First-principles data

Crystal & Functional & Remark & Result \\
\hline
tetragonal ZrH₂ (101)/L12 ScRh₃ (100) & r²SCAN+rVV10 & - & interfacial work of separation 4.12 J m-2; shortest interatomic distance across the interface 1.75 Å; contact potential difference V_CPD -1.18 eV \\
rhombohedral RbDyS₂ (101̄4)/half-Heusler YNiSb (110) & r²SCAN+rVV10 & - & interfacial work of separation 0.80 J m-2; shortest interatomic distance across the interface 2.27 Å; interface dipole (ID) -0.96 eV \\
hexagonal Zr (0001)/cubic AlAs (110) & r²SCAN+rVV10 & this method failed a lab check: work of separation & interfacial work of separation 2.57 J m-2 \\
cubic RbI (100)/orthorhombic AlInN₂ (010) [wurtzite (10-10)] & r²SCAN+rVV10 & - & interfacial work of separation 0.80 J m-2; shortest interatomic distance across the interface 2.85 Å; interface dipole (ID) -1.31 eV \\
orthorhombic Ti₃B₄ (001)/hcp Tl (101̄1) & r²SCAN+rVV10 & - & interfacial work of separation 1.84 J m-2; shortest interatomic distance across the interface 2.86 Å; contact potential difference V_CPD 0.29 eV \\
Ni (001) coating on Ta-terminated tungsten carbide-structured TaN (101̄1) & r²SCAN+rVV10 & - & interfacial work of separation 4.72 J m-2; work of adhesion Wad (at most 2γ_metal) 4.72 J m-2; wetting angle θ 52 degrees; interfacial spacing d 2.01 Å \\
monoclinic Ni₃Sn₄ (201̄)/orthorhombic CaSO₄ (100) & r²SCAN+rVV10 & this method failed a lab check: work of separation & interfacial work of separation 0.34 J m-2 \\
Pd (111) coating on LaGaO₃ (100) & r²SCAN+rVV10 & this method failed a lab check: a work of adhesion's change between two substrates & interfacial work of separation 1.42 J m-2; work of adhesion Wad (at most 2γ_metal) 1.42 J m-2; wetting angle θ 104 degrees \\